Simulation summary

## monoclinic BaPdO(AsO$_4$) [C2/c]
HSE06 results
size of the largest magnetic moment inside any palladium atomic sphere: 0.37 Bohr magnetons

## Mn6O5F7 [P1]
HSE06 results
size of the largest magnetic moment inside any manganese atomic sphere: 4.11 Bohr magnetons

## trigonal Mn$_2$AtBr$_3$ [P$\bar{3}$m1]
HSE06 results
size of the largest magnetic moment inside any manganese atomic sphere: 4.59 Bohr magnetons

## monoclinic gadolinium yttrium iron oxide (Gd$_3$YFe$_4$O$_{12}$) [Pm]
HSE06 results
size of the largest magnetic moment inside any gadolinium atomic sphere: 6.87 Bohr magnetons
size of the largest magnetic moment inside any iron atomic sphere: 3.99 Bohr magnetons

## monoclinic YFO (YFeO$_3$) [C2/m]
HSE06 results
size of the largest magnetic moment inside any iron atomic sphere: 3.96 Bohr magnetons
size of the largest magnetic moment inside any oxygen atomic sphere: 0.19 Bohr magnetons

## monoclinic LaMgNiFeO$_6$ [Pc]
HSE06 results
size of the largest magnetic moment inside any iron atomic sphere: 3.09 Bohr magnetons
size of the largest magnetic moment inside any nickel atomic sphere: 1.52 Bohr magnetons

## monoclinic strontium bismuth manganese oxide (SrBiMn$_2$O$_6$) [Cm]
HSE06 results
size of the largest magnetic moment inside any manganese atomic sphere: 3.13 Bohr magnetons

## monoclinic thallium cadmium iron fluoride (Tl$_3$CdFe$_2$F$_9$) [C2]
HSE06 results
size of the largest magnetic moment inside any iron atomic sphere: 3.46 Bohr magnetons

## hexagonal Ce$_3$(BO$_3$)$_2$Cl$_3$ [P6$_3$/m]
HSE06 results
size of the largest magnetic moment inside any cerium atomic sphere: 0.95 Bohr magnetons

## tetragonal ordered Rb$_{0.75}$K$_{0.25}$O$_2$ [I$\bar{4}$2m]
HSE06 results
size of the largest magnetic moment inside any oxygen atomic sphere: 0.32 Bohr magnetons

## cubic barium nickel iridium oxide (Ba$_2$NiIrO$_6$) [Fm$\bar{3}$m]
HSE06 results
size of the largest magnetic moment inside any nickel atomic sphere: 1.74 Bohr magnetons
size of the largest magnetic moment inside any iridium atomic sphere: 1.22 Bohr magnetons
size of the largest magnetic moment inside any oxygen atomic sphere: 0.22 Bohr magnetons

## RbMnBr3 [P63cm]
HSE06 results
size of the largest magnetic moment inside any manganese atomic sphere: 4.53 Bohr magnetons
experiment: RbMnBr3 (CsNiCl3 type, P63/mmc): ordered moment 3.6 μB (for Mn, extrapolated to 0 K, neutron diffraction)

## NiMn2V3(PO4)6 [R3]
HSE06 results
size of the largest magnetic moment inside any manganese atomic sphere: 4.36 Bohr magnetons
size of the largest magnetic moment inside any nickel atomic sphere: 1.73 Bohr magnetons
size of the largest magnetic moment inside any vanadium atomic sphere: 0.82 Bohr magnetons

## monoclinic potassium silver iron chloride (KAgFeCl$_5$) [C2/c]
HSE06 results
size of the largest magnetic moment inside any iron atomic sphere: 3.93 Bohr magnetons
size of the largest magnetic moment inside any chlorine atomic sphere: 0.14 Bohr magnetons

## cubic lithium manganese bromide (Li$_6$MnBr$_8$) [Fm$\bar{3}$m]
HSE06 results
size of the largest magnetic moment inside any manganese atomic sphere: 4.56 Bohr magnetons

## monoclinic Cs$_2$CrP$_3$O$_{10}$ [P2$_1$/c]
HSE06 results
size of the largest magnetic moment inside any chromium atomic sphere: 2.45 Bohr magnetons

## monoclinic NaLaFeWO$_6$ [P2$_1$]
HSE06 results
size of the largest magnetic moment inside any iron atomic sphere: 3.43 Bohr magnetons

## tetragonal strontium nickel ruthenium phosphide (SrNiRuP$_2$) [I$\bar{4}$m2]
HSE06 results
size of the largest magnetic moment inside any nickel atomic sphere: 0.48 Bohr magnetons
size of the largest magnetic moment inside any ruthenium atomic sphere: 0.21 Bohr magnetons

## orthorhombic vanadium(IV) oxide (VO$_2$) [Imm2]
HSE06 results
size of the largest magnetic moment inside any vanadium atomic sphere: 1.25 Bohr magnetons
size of the largest magnetic moment inside any oxygen atomic sphere: 0.16 Bohr magnetons

## monoclinic rubidium potassium cobalt fluoride (Rb$_2$KCoF$_6$) [C2/m]
HSE06 results
size of the largest magnetic moment inside any cobalt atomic sphere: 3.22 Bohr magnetons
size of the largest magnetic moment inside any fluorine atomic sphere: 0.10 Bohr magnetons

## rhombohedral niobium molybdenum selenide (Nb$_4$MoSe$_{10}$) [R3m]
HSE06 results
size of the largest magnetic moment inside any niobium atomic sphere: 0.60 Bohr magnetons

## orthorhombic rhodium osmium oxide (RhOsO$_4$) [Cmmm]
HSE06 results
size of the largest magnetic moment inside any osmium atomic sphere: 0.38 Bohr magnetons

## monoclinic sodium manganese chloride (Na$_3$Mn$_2$Cl$_8$) [C2/m]
HSE06 results
size of the largest magnetic moment inside any manganese atomic sphere: 4.15 Bohr magnetons

## orthorhombic lithium thallium manganese chloride (LiTl$_2$MnCl$_5$) [Cmc2$_1$]
HSE06 results
size of the largest magnetic moment inside any manganese atomic sphere: 4.48 Bohr magnetons

## triclinic C$_{28}$H$_{16}$Cu$_2$F$_8$N$_2$O$_{10}$ [P$\bar{1}$]
HSE06 results
size of the largest magnetic moment inside any copper atomic sphere: 0.75 Bohr magnetons

## olivine MgNiSiO$_4$
HSE06 results
size of the largest magnetic moment inside any nickel atomic sphere: 1.73 Bohr magnetons

## Fr2Cu2F7 [C2/m]
HSE06 results
size of the largest magnetic moment inside any copper atomic sphere: 0.48 Bohr magnetons

## orthorhombic K$_2$Fe$_2$O(C$_2$O$_4$)$_2$Cl$_2$·4H$_2$O [Fdd2]
HSE06 results
size of the largest magnetic moment inside any iron atomic sphere: 3.79 Bohr magnetons

## CuOF2 [C2/m]
HSE06 results
size of the largest magnetic moment inside any copper atomic sphere: 0.82 Bohr magnetons
size of the largest magnetic moment inside any oxygen atomic sphere: 0.56 Bohr magnetons

## orthorhombic rubidium nickel chromium sulfide (Rb$_2$NiCrS$_4$) [Fddd]
HSE06 results
size of the largest magnetic moment inside any chromium atomic sphere: 1.49 Bohr magnetons
size of the largest magnetic moment inside any nickel atomic sphere: 1.16 Bohr magnetons

## orthorhombic rubidium tetrachlorocuprate(II) (Rb$_2$CuCl$_4$) [Cmce]
HSE06 results
size of the largest magnetic moment inside any copper atomic sphere: 0.66 Bohr magnetons

## monoclinic rubidium silver iron chloride (RbAgFe$_2$Cl$_8$) [C2/m]
HSE06 results
size of the largest magnetic moment inside any iron atomic sphere: 3.93 Bohr magnetons
size of the largest magnetic moment inside any chlorine atomic sphere: 0.15 Bohr magnetons